Simulation summary

## [Co(OH)3(H2O)3] (solvent: water), S = 0 state in an octahedral environment
B3LYP-D4/C-PCM with no outer waters results
O–H bond length of the H with the most positive partial charge: 0.972 Å
zero-point energy: 304.0 kJ/mol
CN of Co: 6

## non-crystalline SiO2 with 4.1 surface OH groups per square nanometer, reaction O-[C8H11O2Si]* + Ru(EtCp)2 → O-Ru(EtCp)* + [C8H11O2Si]EtCp (Ru(EtCp)2 = bis(ethylcyclopentadienyl)ruthenium) at a full inhibitor layer of trimethoxy(phenyl)silane (bound by SiPh(OMe)3 + H* → SiC8H11O2* + CH4O; 2.1 per nm²), less one molecule per cell,, in-plane cell area 1.45 nm²
optB88-vdW//r²SCAN+rVV10 results
remark: not checked against measurements; a higher saddle may lie on the way; from a constrained structure, not a true saddle; one patch of a glass that a learned potential made; the reference layer relaxed to a lower form; the slab has a lower form
TS energy relative to separated reactants: 3.30 eV
activation energy Ea referenced to the adsorbed state: 4.58 eV